Simulation summary

## gahnite (ZnAl₂O₄), -1% biaxial strain parallel to (001)
HSE06+BSE results
index of refraction n at a wavelength of 589 nm accounting for electron-hole attraction: 1.830
expt.: unstrained ZnAl2O4 (gahnite (spinel), Fd-3m): refractive index 1.805 (at 589 nm, natural mineral)

## HfSn₃O₈ [#115]
HSE06+BSE results
index of refraction n at a wavelength of 589 nm accounting for electron-hole attraction: 1.972

## ordered Mg₀.₅Zn₀.₅O [#59], at a pressure of 12 GPa
HSE06+BSE results
index of refraction n at a wavelength of 589 nm accounting for electron-hole attraction: 1.920

## HfO2 [P42/nmc], +1% uniaxial strain along [110]
HSE06+BSE results
index of refraction n at a wavelength of 589 nm accounting for electron-hole attraction: 2.249
expt.: unstrained HfO2 (phase not stated): refractive index 1.95 (infrared)